Computed values

| formula | symmetry | case | method | remark | result | observed |
|---|---|---|---|---|---|---|
| ordered PbHf0.5Ti0.5O3 | P4mm | neutral O-site vacancy (V_O) (next to 2 Hf), 30-atom supercell | HSE03 | - | calculated maximum gap around the Fermi energy 1.489 eV; calculated E_LUMO − E_HOMO 1.401 eV | - |
| ordered AgBr0.25Cl0.25I0.5 | I4mm | atomically thin sheet, 1L | PBE0@PBE | - | calculated bandgap 3.72 eV | - |
| PtAu2Cu9 | P-3m1 | (0001) surface, 12.8 Å film | DFT (PBE) | doubtful: it includes the strain energy of another functional's geometry | surface energy 1.40 J/m² | - |
| fcc copper (001) surface | - | d_slab = 7.2 Å | DFT (PBEsol) | doubtful: it includes the strain energy of another functional's geometry | surface energy 1.79 J/m² | Cu (Fm-3m): mean surface energy = 1.67 J/m² (solid-vapour, used for boundary data at 1065 C) |
| BiCuOTe (100) surface | P4/nmm | d_slab = 6.0 Å | DFT (PBE) | - | surface energy 0.35 J/m² | - |
| ordered Sb2S1.5Se1.5 | Pmc2_1 | - | PBE+D3(BJ) | - | lattice parameter a 3.915 Å; lattice constant b 11.13 Å; unit-cell parameter c 11.31 Å | - |
| skutterudite iron triantimonide | - | neutral Fe antisite on the Sb site (Fe_Sb), supercell size: 32 atoms, chemical potential limit: Fe-rich | DFT (PBE) | - | formation energy E_f 2.42 eV | - |
| Cd5HgS2Se4 | P3m1 | - | PBE0@PBE | - | calculated maximum gap around the Fermi energy 1.754 eV; calculated E_LUMO − E_HOMO 1.754 eV | - |
| ordered Al0.8Ga0.2P | Cm | - | DFT (PBE) | - | volume 20.9 Å³ per atom | - |
| B2NP (11-20) surface | R3m | d_slab = 5.8 Å | DFT (PBEsol) | - | VBM depth below vacuum 5.36 eV | - |
| AlCu | P21/m | (010) surface, 5.4 Å film | DFT (PBEsol) | - | surface energy 1.51 J/m² | - |
| cubic perovskite barium zirconate | - | neutral O-site vacancy (V_O), 40-atom supercell | DFT (PBE) | - | mean radial displacement of the defect's first coordination shell (positive outward) 0.015 Å; max. displacement of host atoms 0.026 Å | - |